At the PBE0@PBE level, GeSn3S5Se3 in Pm, No. 6 ((001)-plane biaxial strain: -0.8%) shows a theoretical lowest direct band-gap energy E_dir of 1.826 eV.
According to DFT (PBEsol), La2NiZnSb4 in P-4m2 (-2.4% biaxial strain in the (110) plane) has a strain perpendicular to the (110) plane of 1.910 %.
At the PET-OMat-S (machine-learned potential) level, CSi5 in P3m1 shows a formation energy of 0.25 eV/atom.
According to DFT (PBE), Sr3HfSnO7 in I4mm, No. 107 has a formation energy of -2.75 eV/atom.
According to WC, TiSn3S4Se4 in C2/m, No. 12 ([001] axis strained uniaxially by +1.2%) (remark: doubtful: the gap is so narrow that the bands may be crossed or inverted) has a theoretical lowest direct band-gap energy E_dir of 0.197 eV.
According to DFT (PBE), VSi in Cmmm, No. 65 has a cell volume per atom of 13.0 Å³ per atom.
At the DFT (LDA) level, Ge2Ga2O5 in P-3m1, No. 164 (pressurized to 0.5 GPa) shows a hole conductivity effective mass (directional harmonic mean) of 1.012 m_e.
According to DFT (PBE), Ag2CuGe in P3m1, No. 156 (pressurized to 5 GPa) has a lattice constant a of 2.879 Å, a cell length c of 8.790 Å, a density of 9.264 g/cm³ and a mean nearest-neighbor separation of 2.672 Å.
According to DFT (PBEsol), HfCrFe2 in P4/mmm, No. 123 ([001] axis strained uniaxially by -2.4%) has a N(E) within ~0.2 eV of E_F of 1.166 states/eV per atom, an average Fermi velocity of 1.971 10⁵ m/s, an energy relative to the unstrained structure of 5.603 meV/atom and a σ_uniaxial (tensile > 0) of -5.528 GPa.
According to optB88-vdW, AlInGa2O6 in R3, No. 146 has an electron band mass of 0.26 m_e.
At the DFT (PBEsol) level, MgCd2PAs in P3m1, No. 156 ([11-20] axis strained uniaxially by +3.6%) shows a wavenumber of the lowest-lying optical phonon at the Brillouin zone centre (negative if imaginary) of 67.22 1/cm.
At the DFT (PBEsol) level, CsPbI2Br perovskite in P4/mmm, No. 123 shows a density of 4.857 g/cm³, a mean nearest-neighbor separation of 3.282 Å, a lattice constant a of 6.281 Å, a cell length c of 5.839 Å and a smallest separation between any lead atom and another atom of 2.920 Å.